Formula & Space group & Functional & Result \\
\hline
Sr$_2$CrTaO$_6$ & I4/m & r²SCAN+U & average atomic basin volume of strontium from Bader analysis 15.6 Å^3; average atomic basin volume of chromium from Bader analysis 7.4 Å^3; average atomic basin volume of tantalum from Bader analysis 8.7 Å^3; average atomic basin volume of oxygen from Bader analysis 12.5 Å^3 \\
ScHfPd$_2$ & P4/mmm & r2SCAN & average atomic basin volume of scandium from Bader analysis 10.8 Å^3; average atomic basin volume of hafnium from Bader analysis 14.5 Å^3; average atomic basin volume of palladium from Bader analysis 23.4 Å^3 \\
Ca$_2$Co$_3$O$_8$ & P6$_3$mc & r²SCAN+U & average atomic basin volume of calcium from Bader analysis 12.7 Å^3; average atomic basin volume of cobalt from Bader analysis 7.0 Å^3; average atomic basin volume of oxygen from Bader analysis 13.0 Å^3 \\
Hg$_3$TeCl$_4$ & Pbca & r²SCAN+rVV10 & average atomic basin volume of mercury from Bader analysis 23.7 Å^3; average atomic basin volume of tellurium from Bader analysis 34.0 Å^3; average atomic basin volume of chlorine from Bader analysis 28.5 Å^3 \\
ordered NaSn$_{0.5}$Ge$_{0.5}$Cl$_3$ & R3 & r²SCAN+rVV10 & average atomic basin volume of sodium from Bader analysis 9.2 Å^3; average atomic basin volume of tin from Bader analysis 26.4 Å^3; average atomic basin volume of germanium from Bader analysis 20.6 Å^3; average atomic basin volume of chlorine from Bader analysis 34.5 Å^3 \\
TaNbIrPt & Pmmm & r2SCAN & average atomic basin volume of tantalum from Bader analysis 13.2 Å^3; average atomic basin volume of niobium from Bader analysis 12.8 Å^3; average atomic basin volume of iridium from Bader analysis 18.9 Å^3; average atomic basin volume of platinum from Bader analysis 18.9 Å^3 \\
Na$_6$GaF$_{12}$ & R-3 & r2SCAN & average atomic basin volume of sodium from Bader analysis 8.1 Å^3; average atomic basin volume of gallium from Bader analysis 6.5 Å^3; average atomic basin volume of fluorine from Bader analysis 15.8 Å^3 \\
C$_{16}$H$_{20}$N$_{10}$O$_4$S$_2$Zn & P-1 & r²SCAN+rVV10 & average atomic basin volume of zinc from Bader analysis 9.2 Å^3; average atomic basin volume of carbon from Bader analysis 9.1 Å^3; average atomic basin volume of oxygen from Bader analysis 17.3 Å^3; average atomic basin volume of nitrogen from Bader analysis 14.9 Å^3; average atomic basin volume of hydrogen from Bader analysis 4.4 Å^3; average atomic basin volume of sulfur from Bader analysis 32.4 Å^3 \\